Calculated properties

formula & symmetry & theory & DOS within ~0.2 eV of E$_{F}$ [states/eV per atom] \\
\hline
Ga3AlN3Sb & Cm & r²SCAN & 0.026 \\